{"compound": "4H-SiC", "system": "N at an interstitial site neighboring N at an interstitial site, 4H polytype, charge +1, spin 1/2, about C1 symmetry, nucleus: Si with 2 N at 1.67 to 1.73 Å and 3 C at 1.79 to 2.24 Å, 1.67 Å from the atom with the most spin", "method": "r²SCAN on HSE06 geometries", "remark": "this charge is never the stable one", "site spin magnetisation (Voronoi-cell integration) [electrons]": 0.006}
{"compound": "Si", "system": "vanadium at an interstitial site, charge 0, spin 5/2, about Td symmetry, nucleus: Si with 4 Si at 2.35 to 2.40 Å and 1 V at 2.72 Å, 2.72 Å from the atom with the most spin, mean of 6 alike", "method": "DD-PBE0 on HSE06 geometries", "remark": "the ground state is unsure", "site spin magnetisation (Voronoi-cell integration) [electrons]": 0.095}